DFT results

Calculations on Ce2Si7 [Cmmm] with r²SCAN yield a mean density of states in a window of roughly ±0.2 eV centred on E_F of 0.785 states/eV per atom.
Calculations on a (100) film of Sc3SiN (about 9 Å thick (on the ordered crystal's own axes), with In for the outermost Sc) with MS0 yield a mean density of states in a window of roughly ±0.2 eV centred on E_F of 0.496 states/eV per atom.
Calculations on a (001) slab of CoNi₂ [Immm] (11.0 Å thick) with HISS (remark: doubtful: the cells may be in different spin or electronic states, so their differences needn't come from the stated change) yield a mean density of states in a window of roughly ±0.2 eV centred on E_F of 0.255 states/eV per atom, a spin polarization ratio near the Fermi energy of -18.19 % and a largest local magnetic moment (spin contribution) of 2.252 μB.
With PBEsol, we obtain for a (100) slab of MnAgZn [P4/nmm] (4.2 Å thick) (remark: doubtful: the cell's symmetry or starting geometry may have kept it from a lower structure) a mean density of states in a window of roughly ±0.2 eV centred on E_F of 0.518 states/eV per atom, a spin polarization ratio near the Fermi energy of 4.41 % and a largest local magnetic moment (spin contribution) of 1.793 μB.
Calculations on a (001) slab of Pt₂Cu [Pnma] (8.1 Å thick) with PBEsol yield a mean density of states in a window of roughly ±0.2 eV centred on E_F of 1.056 states/eV per atom.
Calculations on a slab model of the (101) surface of Ta₄PtNi (roughly 8 Å in thickness, outermost Ni sites occupied by Pd) with LDA yield a mean density of states in a window of roughly ±0.2 eV centred on E_F of 1.021 states/eV per atom.
Calculations on a (100) slab of VRh₂Ga [I4/mmm] (5.9 Å thick) with HSE06 yield a mean density of states in a window of roughly ±0.2 eV centred on E_F of 0.468 states/eV per atom, a spin polarization ratio near the Fermi energy of 18.51 % and a largest local magnetic moment (spin contribution) of 2.204 μB.
With AM05, we obtain for a (100) slab of Co₂PtNi₃Al₆ [P2/m] (6.1 Å thick) (remark: doubtful) a mean density of states in a window of roughly ±0.2 eV centred on E_F of 0.605 states/eV per atom.
Calculations on a (101) slab of Y₆In₃O₂ [I4/mmm] (13.7 Å thick) with MS1 yield a mean density of states in a window of roughly ±0.2 eV centred on E_F of 0.609 states/eV per atom.
Calculations on a (110) slab of CoPd₂ [Immm] (10.9 Å thick) with r²SCAN yield a mean density of states in a window of roughly ±0.2 eV centred on E_F of 0.703 states/eV per atom, a spin polarization ratio near the Fermi energy of -56.51 % and a largest local magnetic moment (spin contribution) of 2.284 μB.
With r²SCAN, we obtain for a (110) slab of MgLa₂ [P4/mmm] (5.3 Å thick) a mean density of states in a window of roughly ±0.2 eV centred on E_F of 1.524 states/eV per atom.
Calculations on Hf₃TiIn [Cmcm] with HSE06 yield a mean density of states in a window of roughly ±0.2 eV centred on E_F of 0.649 states/eV per atom.
With PBEsol, we obtain for a (11-20) slab of Ti₄GeC₂Bi [P-6m2] (4.7 Å thick) a mean density of states in a window of roughly ±0.2 eV centred on E_F of 0.581 states/eV per atom.
Calculations on a slab model of the (001) surface of Sc₅Si₂Te₂ (~11 Å thick, indexed on the ordered crystal's axes, outermost Sc replaced by La) with HSE06 yield a mean density of states in a window of roughly ±0.2 eV centred on E_F of 0.608 states/eV per atom.
With r²SCAN, we obtain for a (101) slab of YCu₄Zn₂ [I4/mmm] (7.8 Å thick) a mean density of states in a window of roughly ±0.2 eV centred on E_F of 0.525 states/eV per atom.
With r²SCAN, we obtain for MgNi₄P₂ [R-3m] a mean density of states in a window of roughly ±0.2 eV centred on E_F of 0.536 states/eV per atom.
Calculations on a (001) slab of CoCu₂Al₄ [C2/m] (8.0 Å thick) with HISS yield a mean density of states in a window of roughly ±0.2 eV centred on E_F of 0.286 states/eV per atom.
Calculations on a 2D sheet of TaMo₃S₄Se₄ [Pm] (1 ML) with r2SCAN+D3(BJ) yield a mean density of states in a window of roughly ±0.2 eV centred on E_F of 0.276 states/eV per atom.
Calculations on the (100) surface of Sr4Au2N [I4/mmm] (10.1 Å film) with HSE06 (remark: doubtful) yield a mean density of states in a window of roughly ±0.2 eV centred on E_F of 0.330 states/eV per atom.
Calculations on Sc₄RhInGa₂ [R-3m] with PBEsol yield a mean density of states in a window of roughly ±0.2 eV centred on E_F of 0.521 states/eV per atom.
With WC, we obtain for a (110) film of MgLaNiAl (about 8 Å thick (on the ordered crystal's own axes), with Ga for the outermost Al) a mean density of states in a window of roughly ±0.2 eV centred on E_F of 0.690 states/eV per atom.
Calculations on AgGaTe2 [R3m] with r²SCAN yield a mean density of states in a window of roughly ±0.2 eV centred on E_F of 0.203 states/eV per atom and a Fermi velocity averaged over the Fermi surface of 3.136 10⁵ m/s.
Calculations on the (110) surface of LaNiGe2 [Pnma] (9.0 Å film) with HSE06 yield a mean density of states in a window of roughly ±0.2 eV centred on E_F of 0.341 states/eV per atom.
With r²SCAN, we obtain for a (010) slab of BaIn₂Ga [Amm2] (12.6 Å thick) a mean density of states in a window of roughly ±0.2 eV centred on E_F of 0.419 states/eV per atom.
Calculations on a (001) slab of La₂NiAu₂ [C2/m] (10.5 Å thick) with r2SCAN+rVV10 yield a mean density of states in a window of roughly ±0.2 eV centred on E_F of 0.829 states/eV per atom.
With PBEsol, we obtain for a (100) slab of ZrIn₂Al [I4/mmm] (8.2 Å thick) (remark: doubtful) a mean density of states in a window of roughly ±0.2 eV centred on E_F of 0.741 states/eV per atom.
With r²SCAN, we obtain for a (110) slab of Sc₆As₂S [C2/m] (14.1 Å thick) a mean density of states in a window of roughly ±0.2 eV centred on E_F of 1.107 states/eV per atom.
Calculations on a (001) slab of TiMoSi₄ [C2/m] (7.1 Å thick) with r2SCAN+SOC yield a mean density of states in a window of roughly ±0.2 eV centred on E_F of 0.537 states/eV per atom.
With r2SCAN+rVV10, we obtain for a (110) slab of OsAl [Pm-3m] (12.7 Å thick) a mean density of states in a window of roughly ±0.2 eV centred on E_F of 0.801 states/eV per atom.
Calculations on a slab model of the (0001) surface of TaNb₂Co₉ (~12 Å thick, indexed on the ordered crystal's axes) with HSE06 yield a mean density of states in a window of roughly ±0.2 eV centred on E_F of 0.290 states/eV per atom, a spin polarization ratio near the Fermi energy of -6.91 % and a largest local magnetic moment (spin contribution) of 1.783 μB.
Calculations on a slab model of the (100) surface of Cr₄Ru (parent-cubic {210} orientation, thickness of about 10 Å, with replacement of the outermost chromium by manganese) with PBEsol (remark: doubtful) yield a mean density of states in a window of roughly ±0.2 eV centred on E_F of 1.046 states/eV per atom, a spin polarization ratio near the Fermi energy of 14.15 % and a largest local magnetic moment (spin contribution) of 2.981 μB.
Calculations on a (110) slab of YPdNiIn [F-43m] (9.3 Å thick) with r²SCAN yield a mean density of states in a window of roughly ±0.2 eV centred on E_F of 0.585 states/eV per atom.